DFT results

We ran ωB97M-V/SMD//B3LYP-D4 on the third transition state in the aqueous cleavage of the Si-Si bond of SiH2(NH2)-SiH3 (a cluster model of silicon-rich nitride) by water (3 further explicit waters, in pure water, associative path; at this point: H transfer) and found that its intrinsic atomic orbital (IAO) charge on the Si center is 1.31 e and its IAO-derived partial atomic charge on the Si being displaced is -0.06 e.